With GGA-PBEsol, we obtain for Mn6RuPd (P-6m2) (+0.75% biaxial strain in the (0001) plane) a perpendicular strain ε⊥ along the (0001) normal of -0.497 %.
Calculations on Nb2CN (I4/mmm, No. 139) with revPBE yield a DOS within ~0.4 eV of EF of 0.439 states/eV per atom.
With GGA-PBE, we obtain for HfMnSi2 (Immm) a magnetic moment per atom of 0.0 Bohr magnetons per atom.
With r²SCAN, we obtain for NaPb3 (P4/mmm, No. 123) (biaxially strained by -0.75% in the (110) plane) (remark: doubtful) a DOS within ~0.2 eV of EF of 0.486 states/eV per atom, an avg. Fermi velocity vF of 5.878 10⁵ m/s and a total energy per atom referenced to zero strain of 0.686 meV/atom.
Calculations on NbMoN2 (P-3m1) with MACE-MPA-0 (machine-learned potential) (remark: without LO-TO splitting) yield a maximum zone-center phonon frequency (no LO-TO splitting) of 575 cm⁻¹.
With WC, we obtain for a 2D form of TiPtS2Se2 (cell parameters taken from SnPtS2Se2) (remark: doubtful) an electron affinity of 5.3 eV.
With GGA-PBE, we obtain for nickeline (NiAs) (P63/mmc) a DOS within ~0.2 eV of EF of 0.598 states/eV per atom.
With DFT-LDA, we obtain for SnGeSi2O8 (Imm2) (+2.4% biaxial strain in the (100) plane) a calculated minimum direct band gap of 2.096 eV.